Calculated properties

When In2Al2PAs3 in Cm, #8 (constrained to the Ga2Al2PAs3 lattice) is calculated with GGA-PBEsol (remark: without LO-TO splitting), the highest Γ-point phonon frequency is 439 cm-1.
We ran r²SCAN on Au3NbTe4 in P-43m, #215 (under biaxial strain of -3% in the (110) plane, other dimensions fixed) (remark: without LO-TO splitting) and found that its highest Γ-point phonon frequency is 228 cm-1.
When CaCd2Zn2Te5 in Imm2, #44 is calculated with PET-OMat-S (machine-learned potential) (remark: without LO-TO splitting), the highest Γ-point phonon frequency is 229 cm-1.
We ran r²SCAN on MgYNO in Pmc2_1, #26 (remark: without LO-TO splitting) and found that its highest Γ-point phonon frequency is 538 cm-1.